Computed values

Calculations on Zr on the Sc site (Zr(Sc)) (11-fold site) in intermetallic Sc4Pt2Zn (R-3m) (site fraction 1/16) with r2SCAN+SOC yield a ΔE_sub of 0.6 eV.

Calculations on Al on the As site (Al(As)) (8-fold site) in niobium diarsenide (NbAs2) (C2/m) (site fraction 1/24) with BEEF-vdW (remark: doubtful: it includes the strain energy of another functional's geometry) yield a ΔE_sub of 1.5 eV.

Calculations on Pb on the Si site (Pb(Si)) (site 4 of 4) in Sn3Si4Ge7 (Imm2) (site fraction 1/8) with DFT (r2SCAN) yield a ΔE_sub of 0.5 eV.

Calculations on Al on the Pt site (Al(Pt)) in platinum palladium indium germanide (PtPd4InGe) (P4/mmm) (site fraction 1/4) with r2SCAN+rVV10 yield a ΔE_sub of -0.7 eV.